{"compound": "amorphous-phase InGaZnO4", "system": "O atom (bonded to 1 In, 1 Ga and 1 Zn; 3.07 Å from the defect) at an O vacancy (charge 0; the missing O was bonded to 1 Ga and 3 Zn; nearest metals Ga at 1.5 Å, Zn at 1.5 Å, Zn at 2.6 Å, Zn at 2.7 Å and Ga at 3.6 Å)", "method": "DFT-r2SCAN", "remark": "such values missed their lab check; a learned potential made the glass", "¹⁷O quadrupolar coupling constant C_Q [MHz]": 5.17, "asymmetry parameter η of the electric field gradient tensor": 0.63}
{"compound": "Cl-substituted α-quartz SiO2(0001) (2.8 O nm⁻² removed from the clean siloxane surface, 2 Cl added per O removed)", "system": "reaction O(surface) + 2 HCl(g) → 2 Cl(surface) + H2O(g), 1.44 nm² cell", "method": "HSE06//r2SCAN+rVV10", "remark": "not checked against measurements; a rebuilt layer, which a real surface needn't reach", "mean differential reaction energy over the range from zero to this coverage [eV]": 0.38, "average reaction energy from 1.4 per nm² to this coverage [eV]": 0.39}
{"compound": "SiC", "space_group": "No. 216", "system": "1/2[1-10](111) slip, in the shuffle set, under 3% compressive strain along the plane's normal, counting the work against that constant stress", "method": "PBEsol on r2SCAN geometries", "remark": "not checked against measurements", "unstable stacking energy, atoms relaxed laterally as well as along the fault normal [mJ/m²]": 3331}
{"compound": "otherwise uncovered germanium (001) surface with 2×1 periodicity", "system": "reaction C(CH3)3* → H* + CH2C(CH3)2(g) (β-hydride elimination; the group's β H atom goes to a surface Ge atom that is two bonds from its site) at the two atoms of one dimer (Ge-C(CH3)3 and Ge-H), 2.56 nm² cell", "method": "r2SCAN+rVV10", "transition-state interatomic distance of the H–Ge bond made in the reaction [Å]": 1.63, "transition-state interatomic distance of the C–H bond broken in the reaction [Å]": 1.88, "TS bond length of the shorter of the two Ge–C bonds that are cleaved [Å]": 2.34, "transition-state interatomic distance of the Ge–C bond broken in the reaction, larger of two values [Å]": 3.08, "lower-bound estimate of the transition structure's imaginary frequency [1/cm]": 595}
{"compound": "MoOBr3* dissociation to MoOBr2* + Br* at the (111) surface of molybdenum", "method": "RPBE//rev-vdW-DF2", "remark": "this method puts whole depositions too far uphill", "ΔEr (each adsorbed species calculated separately) [eV]": -1.86}
{"compound": "lone Ir adatom on an Pb-doped Ir(111) surface (1/4 of top-layer sites substituted)", "method": "r2SCAN+rVV10", "remark": "this method missed its lab check on metal adatoms; a lower site may have been missed; the adatom is metastable, as it's lower once it enters or rearranges the surface; the added element's arrangement is assumed", "adatom binding energy relative to the free atom (negative = bound) [eV]": -5.302}
{"compound": "surface step HCl* + O* → OH* + Cl* over Al/Co-terminated CoAl(110)", "method": "harmonic transition-state theory on optB88-vdW//rev-vdW-DF2", "remark": "the same calculation in rev-vdW-DF2 missed its lab check on barriers", "log10(kf/s⁻¹) at 200 °C, per site at unit coverages": 11.6, "log10(kf/s⁻¹) at 300 °C, per site at unit coverages": 11.6, "log10(kf/s⁻¹) at 400 °C, per site at unit coverages": 11.7, "log10 of the reverse rate coefficient in s⁻¹ per surface site at 300 °C, for unit coverages of the reacting species": 3.1}
{"compound": "surface reaction Rh(acac)3(ads) → Rh(acac)2(ads) + acac(ads) on Rh(111) at an initial H coverage of 5.1 nm⁻²", "system": "1.57 nm² cell, acac: acetylacetonate", "method": "r2SCAN+rVV10//rev-vdW-DF2", "remark": "the same calculation in rev-vdW-DF2 missed its lab check on clean surfaces' barriers; the energy of spin polarization is rev-vdW-DF2's; DFT didn't follow the whole path; the slab's lower magnetic state isn't used", "activation energy from the adsorbed reactant [eV]": 1.18}